DFT results

| Compound | Space group | Functional | Formation energy [eV per atom] | experiment |
|---|---|---|---|---|
| BiAlF6 | R-3m | r²SCAN | -3.13 | - |
| HoScO$_{2}$Cl$_{2}$ | P2$_{1}$/m | r2SCAN+rVV10 | -3.41 | - |
| Cs2Se | P4/mmm | rev-vdW-DF2 | -1.07 | - |
| CsFeVO$_{4}$ | I$\bar{4}$ | GGA-PBE | -2.00 | - |
| Ag$_{2}$ZrF$_{8}$ | I422 | r²SCAN | -2.51 | - |
| Cr$_{3}$VS$_{6}$ | R3 | r²SCAN | -1.07 | - |
| CsSbBr$_{6}$ | R$\bar{3}$ | r²SCAN | -0.92 | - |
| BiRhTe | P2$_{1}$3 | GGA-PBE | -0.36 | - |
| K2Ag2F9 | Cm | r²SCAN | -1.74 | - |
| BiSn$_{2}$Se$_{2}$I$_{3}$ | C2/m | r2SCAN+rVV10 | -0.49 | - |
| TaIrB$_{4}$ | Pmma | r²SCAN | -0.36 | - |
| Ac$_{3}$Ni$_{3}$Bi$_{4}$ | I$\bar{4}$3d | r²SCAN | -0.63 | - |
| thallium bismuth diselenide | R$\bar{3}$m | GGA-PBE | -0.45 | - |
| rubidium manganese tribromide | P6$_{3}$/mmc | r2SCAN+rVV10 | -1.56 | - |
| AgBiTe2 | P3m1 | r2SCAN+rVV10 | -0.17 | - |
| K2AgSb | Cmcm | r²SCAN | -0.51 | - |
| Cs$_{2}$TlAlF$_{6}$ | Fm$\bar{3}$m | HSE | -3.06 | - |
| KTaWO$_{6}$ | Cm | r²SCAN | -2.64 | - |
| Ni3InH | P63/mmc | r²SCAN | -0.11 | - |
| NaLuW | C2/c | r²SCAN | -2.71 | - |
| Li$_{2}$SnGe$_{2}$O$_{7}$ | C2/c | r²SCAN | -1.93 | - |
| Si2O3(OH)2·2H2O | Pna21 | r2SCAN+rVV10 | -1.83 | H6Si2O7 (phase not stated): formation enthalpy = -611.2 kcal/mol, or -1.767 eV/atom (298 K) |
| K2V2Br5F | P21 | r²SCAN | -1.81 | - |
| CsTa3O6(SeO3)2 | P-3m1 | GGA-PBE | -2.15 | - |
| silicon(II) bromide | P$\bar{1}$ | r2SCAN+D4 | -0.67 | - |
| In$_{2}$SnBr$_{6}$ | R3 | r2SCAN+rVV10 | -0.87 | - |
| W2Co3Si | P63/mmc | r²SCAN | -0.17 | - |
| CuBe$_{2}$F$_{6}$ | C2/m | r²SCAN | -2.88 | - |
| Rb$_{2}$KBF$_{6}$ | Fm$\bar{3}$m | r²SCAN | -2.82 | - |
| Na$_{3}$Ac$_{2}$Ta$_{3}$O$_{12}$ | R$\bar{3}$ | HSE | -2.92 | - |
| Y$_{2}$Ta$_{7}$Ru$_{3}$B$_{8}$ | Pmmm | GGA-PBE | -0.66 | - |
| UAsP | P4/nmm | r²SCAN | -0.96 | - |